Ba1 F4 Mg1 (Cmc2_1)
functional: r2SCAN, with faces that a learned potential relaxed and DFT didn't
nanoparticle formation energy ΔEf at a size of 5 nm, using slab models relaxed only with a machine-learned interatomic potential: -3.937 eV atom⁻¹

As1 La1 Se1 Sr1 (P4/mmm), face: (0 0 1)
functional: r2SCAN+rVV10, with faces that a learned potential relaxed and DFT didn't
nanoparticle formation energy ΔEf at a size of 5 nm, using slab models relaxed only with a machine-learned interatomic potential: -1.893 eV atom⁻¹

EuAl2Ge2 (P-3m1), face: (0 0 1)
functional: r2SCAN, with faces that a learned potential relaxed and DFT didn't
nanoparticle formation energy ΔEf at a size of 5 nm, using slab models relaxed only with a machine-learned interatomic potential: -0.365 eV atom⁻¹

delafossite LaCuO2 (R-3m)
functional: r2SCAN, with faces that a learned potential relaxed and DFT didn't
nanoparticle formation energy ΔEf at a size of 5 nm, using slab models relaxed only with a machine-learned interatomic potential: -2.368 eV atom⁻¹

CsCeTe4 (P4/nbm), face: (0 0 1)
functional: r2SCAN+rVV10, with faces that a learned potential relaxed and DFT didn't
nanoparticle formation energy ΔEf at a size of 5 nm, using slab models relaxed only with a machine-learned interatomic potential: -1.025 eV atom⁻¹

Cu2Sb-type MnAlGe (P4/nmm)
functional: r2SCAN, with faces that a learned potential relaxed and DFT didn't
nanoparticle formation energy ΔEf at a size of 5 nm, using slab models relaxed only with a machine-learned interatomic potential: -0.019 eV atom⁻¹

Ni2AuSn4 (R-3m)
functional: r2SCAN, with faces that a learned potential relaxed and DFT didn't
nanoparticle formation energy ΔEf at a size of 5 nm, using slab models relaxed only with a machine-learned interatomic potential: -0.002 eV atom⁻¹

I1 Os2 Y2 (P-6m2), face: (0 0 1)
functional: r2SCAN, with faces that a learned potential relaxed and DFT didn't
nanoparticle formation energy ΔEf at a size of 5 nm, using slab models relaxed only with a machine-learned interatomic potential: -0.421 eV atom⁻¹

Ba1 F6 Mg2 (C2/m)
functional: r2SCAN, with faces that a learned potential relaxed and DFT didn't
nanoparticle formation energy ΔEf at a size of 5 nm, using slab models relaxed only with a machine-learned interatomic potential: -3.839 eV atom⁻¹

CaNdNi2 (P3m1)
functional: r2SCAN, with faces that a learned potential relaxed and DFT didn't
nanoparticle formation energy ΔEf at a size of 5 nm, using slab models relaxed only with a machine-learned interatomic potential: -0.024 eV atom⁻¹

Ag1 Te3 (P4/mmm), face: (0 0 1)
functional: r2SCAN+rVV10, with faces that a learned potential relaxed and DFT didn't
nanoparticle formation energy ΔEf at a size of 5 nm, using slab models relaxed only with a machine-learned interatomic potential: 0.090 eV atom⁻¹

CuNbS2 (P63mc), face: (0 0 1)
functional: r2SCAN, with faces that a learned potential relaxed and DFT didn't
nanoparticle formation energy ΔEf at a size of 5 nm, using slab models relaxed only with a machine-learned interatomic potential: -0.789 eV atom⁻¹

PdF4 (I41md)
functional: r2SCAN, with faces that a learned potential relaxed and DFT didn't
nanoparticle formation energy ΔEf at a size of 5 nm, using slab models relaxed only with a machine-learned interatomic potential: -1.294 eV atom⁻¹

Ga1 La1 Si1 (I4_1md)
functional: r2SCAN, with faces that a learned potential relaxed and DFT didn't
nanoparticle formation energy ΔEf at a size of 5 nm, using slab models relaxed only with a machine-learned interatomic potential: -0.602 eV atom⁻¹

Nd2 O2 Te1 (I4/mmm)
functional: r2SCAN, with faces that a learned potential relaxed and DFT didn't
nanoparticle formation energy ΔEf at a size of 5 nm, using slab models relaxed only with a machine-learned interatomic potential: -3.027 eV atom⁻¹

Cu1 Li1 Nb2 S4 (R-3m), face: (0 0 1)
functional: r2SCAN, with faces that a learned potential relaxed and DFT didn't
nanoparticle formation energy ΔEf at a size of 5 nm, using slab models relaxed only with a machine-learned interatomic potential: -1.035 eV atom⁻¹

PbSb2O6-type CaSb2O6
functional: r2SCAN, with faces that a learned potential relaxed and DFT didn't
nanoparticle formation energy ΔEf at a size of 5 nm, using slab models relaxed only with a machine-learned interatomic potential: -1.936 eV atom⁻¹

Eu2TeF2 (I4/mmm)
functional: BEEF-vdW, with faces that a learned potential relaxed and DFT didn't
nanoparticle formation energy ΔEf at a size of 5 nm, using slab models relaxed only with a machine-learned interatomic potential: -2.901 eV atom⁻¹

Br1 Gd1 O1 (P-6m2), face: (0 0 1)
functional: r2SCAN, with faces that a learned potential relaxed and DFT didn't
nanoparticle formation energy ΔEf at a size of 5 nm, using slab models relaxed only with a machine-learned interatomic potential: -2.831 eV atom⁻¹

Cu1 Li1 S4 Ta2 (R-3m)
functional: BEEF-vdW, with faces that a learned potential relaxed and DFT didn't
nanoparticle formation energy ΔEf at a size of 5 nm, using slab models relaxed only with a machine-learned interatomic potential: -0.833 eV atom⁻¹

hexagonal La2O3 (P-3m1), face: (0 0 1)
functional: r2SCAN, with faces that a learned potential relaxed and DFT didn't
nanoparticle formation energy ΔEf at a size of 5 nm, using slab models relaxed only with a machine-learned interatomic potential: -3.543 eV atom⁻¹

BaPd(SeO3)2 (C2/m)
functional: r2SCAN, with faces that a learned potential relaxed and DFT didn't
nanoparticle formation energy ΔEf at a size of 5 nm, using slab models relaxed only with a machine-learned interatomic potential: -1.312 eV atom⁻¹

BaHgF4 (R-3m)
functional: r2SCAN, with faces that a learned potential relaxed and DFT didn't
nanoparticle formation energy ΔEf at a size of 5 nm, using slab models relaxed only with a machine-learned interatomic potential: -2.808 eV atom⁻¹

Al1 Ga1 Gd1 (P-6m2), face: (0 0 1)
functional: r2SCAN, with faces that a learned potential relaxed and DFT didn't
nanoparticle formation energy ΔEf at a size of 5 nm, using slab models relaxed only with a machine-learned interatomic potential: -0.400 eV atom⁻¹

Ca2 Eu1 Na2 (P-3m1), face: (0 0 1)
functional: r2SCAN+rVV10, with faces that a learned potential relaxed and DFT didn't
nanoparticle formation energy ΔEf at a size of 5 nm, using slab models relaxed only with a machine-learned interatomic potential: 0.137 eV atom⁻¹

NdZnON (P63mc)
functional: r2SCAN, with faces that a learned potential relaxed and DFT didn't
nanoparticle formation energy ΔEf at a size of 5 nm, using slab models relaxed only with a machine-learned interatomic potential: -1.462 eV atom⁻¹

Ba2 H3 I1 (P-3m1), face: (0 0 1)
functional: r2SCAN, with faces that a learned potential relaxed and DFT didn't
nanoparticle formation energy ΔEf at a size of 5 nm, using slab models relaxed only with a machine-learned interatomic potential: -0.970 eV atom⁻¹

Gd2CBr (R-3m)
functional: r2SCAN, with faces that a learned potential relaxed and DFT didn't
nanoparticle formation energy ΔEf at a size of 5 nm, using slab models relaxed only with a machine-learned interatomic potential: -0.940 eV atom⁻¹